Simulation summary

| Compound | Symmetry | Theory | Remark | Electron effective mass [m₀] |
|---|---|---|---|---|
| trigonal InGeCrF<sub>6</sub> | P3, trigonal | TM | - | 1.46 |
| tetragonal KH<sub>4</sub>WNS<sub>4</sub> | I-4, tetragonal | rev-vdW-DF2 | - | 0.96 |
| KRb2Cu3AsP | No. 160 | DFT-PBEsol | - | 0.44 |
| tetragonal Sr<sub>2</sub>Ca<sub>4</sub>GeO<sub>8</sub> | I4/mmm, tetragonal | vdW-DF | - | 0.47 |
| Cd3MgSeTe3 | Pmm2 | DFT-r2SCAN | - | 0.13 |
| monoclinic ordered W<sub>0.5</sub>Mo<sub>0.5</sub>Te<sub>0.5</sub>Se<sub>1.5</sub> | Pm, monoclinic | rVV10 | doubtful | 0.64 |
| orthorhombic Be<sub>2</sub>TeO | Cmmm, orthorhombic | DFT-r2SCAN | doubtful | 0.30 |
| orthorhombic HfPbGe<sub>2</sub>O<sub>8</sub> | Cmm2, orthorhombic | DFT-r2SCAN | - | 0.26 |
| orthorhombic CsCuSe | Cmcm, orthorhombic | AM05 | doubtful: it relaxed to a cell whose proportions differ from the given one's by over 8% | 0.45 |
| tetragonal MgAg<sub>2</sub>SnS<sub>4</sub> | I-4, tetragonal | DFT-PBEsol | - | 0.14 |
| monoclinic GeSbF<sub>5</sub> | C2/c, monoclinic | DFT-r2SCAN | doubtful | 0.59 |
| orthorhombic FeRu<sub>3</sub>Ga<sub>12</sub> | Amm2, orthorhombic | r²SCAN+rVV10 | - | 0.79 |